Compound	Space group	Case	Method	Result	experiment
AuCu3-type ThSn₃	-	-	r2SCAN with the coupling to phonons	electronic heat capacity coefficient γel (r2SCAN functional) 11.93 mJ/(mol K²)	-
Cd(OH)Br	P21/c	-	r²SCAN	high-frequency dielectric constant ε∞ (r2SCAN) 3.44	-
KVBr₆	R3̄, No. 148	-	r2SCAN+rVV10	frequency of the lowest-lying optical mode 42 cm⁻¹; top of the phonon spectrum at Γ with the LO–TO correction applied 276 cm⁻¹; frequency ω for in-phase motion of potassium and its periodic copies 72 cm⁻¹	-
Rb2Ge2O5	R32	gap: G0W0	the Bethe-Salpeter equation (on r2SCAN's bands)	S1 exciton binding energy (BSE) 1.199 eV; energy separation from S1 to the first bright excitonic state 0.000 meV; splitting between the lowest singlet and the first non-dark singlet 0.000 meV; first bright exciton's total oscillator strength 0.71 per nm³; f_osc (first bright exciton, optimal polarization) 1.1 per nm³; E(S1) − E(T1) 296.9 meV	-
Al₈C₃N₄	R3̄m, No. 166	-	PBEsol, Reuss's bound at 300 K	Reuss-averaged bulk modulus at 300 K (PBEsol) 171.4 GPa	-
ThPd₂	I4/mmm, No. 139	-	r2SCAN+rVV10	magnetic moment 0.0 μB/atom	-
Ba2InNbO6	Fm-3m	-	PBEsol	ΔEf -2.7 eV per atom	-
GaAsO₄	I4̄, No. 82	-	a fit to the RPA's screening (on r2SCAN's bands)	inverse screening length 1.29 Å⁻¹	-
SrY₅As₄	R3̄m, No. 166	-	r²SCAN	volume per atom 29 Å³/atom	-
Hg₂Ta₃S₆	Amm2, No. 38	-	r2SCAN+rVV10, from the optical spectrum	ħω_p (Drude) 3.05 eV	-
CsInCl₃	Fm3̄m, No. 225	-	rev-vdW-DF2	density ρ 3.57 g/cm³; energy relative to the most stable decomposition products 5 meV/atom	-
Th4Si3As	Pm-3m	-	r²SCAN	ρ(300 K) for 8 nm × 8 nm wire from r2SCAN 51.8 micro-ohm cm	-
orthorhombic SiP2	Pnma	-	r2SCAN+rVV10	lowest Γ-point optical vibrational wavenumber 33 cm⁻¹; top of the phonon spectrum at Γ with the LO–TO correction applied 544 cm⁻¹	-
cubic GeS	Fm3̄m, No. 225	-	r²SCAN	ΔEf -0.1 eV per atom	GeS (Pnma): formation enthalpy -69 kJ/mol (298 K)
InSBr	Pmmn, No. 59	-	HSE06	calculated minimum direct band gap 2.72 eV	-
malayaite (CaSnSiO₅)	-	-	r²SCAN	high-frequency dielectric constant ε∞ (r2SCAN) 3.19	-